With PET-MAD-S 1.6+D3(BJ) (machine-learned potential), we obtain for In2Ga2P2SbAs [Pm] a G$_{Hill}$ of 32.93 GPa, a Young's modulus E in the Hill approximation of 84.07 GPa, a highest Γ-point phonon frequency of the simulation cell of 353.9 cm⁻¹, an excess enthalpy over a mechanical mixture of Pmc21 InGaPSb and Pmc21 InGaPAs of 11.06 meV per atom, a polycrystalline Poisson's ratio ν (Hill average) of 0.277 and a theoretical Vickers hardness (H$_v$, empirical model) of 4.972 GPa.

Calculations on Ti$_3$Ni$_3$Cd$_2$Si [Amm2] with MACE-MPA-0 (machine-learned potential) yield a G$_{Hill}$ of 36.98 GPa, a Young's modulus E in the Hill approximation of 100.5 GPa and a highest Γ-point phonon frequency of the simulation cell of 350.3 cm⁻¹.

Calculations on MnFe$_2$Ni$_5$ [Cmmm] with SevenNet-l3i5 (machine-learned potential) yield a G$_{Hill}$ of 61.72 GPa, a Young's modulus E in the Hill approximation of 160.1 GPa and a polycrystalline Poisson's ratio ν (Hill average) of 0.297.

Calculations on TaMnFe$_4$ [P6$_3$mc] with MACE-MPA-0 (machine-learned potential) yield a G$_{Hill}$ of 80.83 GPa, a Young's modulus E in the Hill approximation of 203.3 GPa, a single-crystal elastic constant C11 of 248.2 GPa, a single-crystal elastic constant C12 of 83.38 GPa, a single-crystal elastic constant C13 of 81.70 GPa and a single-crystal elastic constant C33 of 267.0 GPa.

Calculations on cubic spinel ZnIn$_2$O$_4$ with MACE-MPA-0 (machine-learned potential) yield a G$_{Hill}$ of 57.12 GPa, a Young's modulus E in the Hill approximation of 150.2 GPa, a single-crystal elastic constant C11 of 193.1 GPa, a single-crystal elastic constant C12 of 105.7 GPa, a single-crystal elastic constant C44 of 68.33 GPa and a polycrystalline Poisson's ratio ν (Hill average) of 0.314.

Calculations on NaLi$_5$CdBr$_8$ [Immm] with SevenNet-l3i5+D3(BJ) (machine-learned potential) yield a G$_{Hill}$ of 15.10 GPa, a Young's modulus E in the Hill approximation of 38.30 GPa, a highest Γ-point phonon frequency of the simulation cell of 320.9 cm⁻¹ and an excess enthalpy over a mechanical mixture of Fm-3m Na$_6$CdBr$_8$ and Fm-3m Li$_6$CdBr$_8$ of 6.051 meV per atom.

Calculations on Fe2Co3Ag3 [P4mm] with PET-OMat-S (machine-learned potential) yield a G$_{Hill}$ of 42.74 GPa, a Young's modulus E in the Hill approximation of 114.7 GPa, a single-crystal elastic constant C11 of 159.8 GPa, a single-crystal elastic constant C12 of 98.52 GPa, a single-crystal elastic constant C13 of 107.3 GPa and a single-crystal elastic constant C33 of 142.3 GPa.

With DFT (LDA), we obtain for InAl$_3$AsSb$_3$ [R3m] a G$_{Hill}$ of 29.75 GPa, a Young's modulus E in the Hill approximation of 75.86 GPa, a single-crystal elastic constant C11 of 99.07 GPa, a single-crystal elastic constant C12 of 37.06 GPa and a single-crystal elastic constant C13 of 30.47 GPa.

With DFT (LDA), we obtain for GeC$_3$ [P-4m2] a G$_{Hill}$ of 258.3 GPa, a Young's modulus E in the Hill approximation of 593.7 GPa, a polycrystalline Poisson's ratio ν (Hill average) of 0.149, a speed of sound (longitudinal, polycrystalline) of 10.71 km s⁻¹, a shear sound speed (polycrystalline) of 6.876 km s⁻¹ and a Debye temperature Θ$_D$ from the average sound velocity of 1112 K.

Calculations on zinc-blende SnSi with GFN1-xTB (tight binding) yield a G$_{Hill}$ of 23.53 GPa, a Young's modulus E in the Hill approximation of 62.84 GPa, a mixing enthalpy (reference states: Si and Sn, both in space group Fd-3m) of 230.7 meV per atom, a polycrystalline Poisson's ratio ν (Hill average) of 0.335, a speed of sound (longitudinal, polycrystalline) of 4.625 km s⁻¹ and a shear sound speed (polycrystalline) of 2.302 km s⁻¹.

Calculations on ZnHg3Cd4Te8 [C2] with Stillinger-Weber (force field) yield a G$_{Hill}$ of 17.97 GPa, a Young's modulus E in the Hill approximation of 47.44 GPa, a highest Γ-point phonon frequency of the simulation cell of 247.9 cm⁻¹, an excess enthalpy over a mechanical mixture of I-42d ZnCdTe$_2$ and I-42d HgCdTe$_2$ of 2.295 meV per atom, a polycrystalline Poisson's ratio ν (Hill average) of 0.320 and a speed of sound (longitudinal, polycrystalline) of 3.185 km s⁻¹.

Calculations on Cs$_2$SnI$_6$ double perovskite with PBEsol+D3(BJ) (remark: doubtful: the run may have ended in a false, metastable or unconverged electronic or spin state) yield a G$_{Hill}$ of 7.55 GPa, a Young's modulus E in the Hill approximation of 20.50 GPa, a single-crystal elastic constant C11 of 26.97 GPa, a single-crystal elastic constant C12 of 22.53 GPa and a polycrystalline Poisson's ratio ν (Hill average) of 0.358.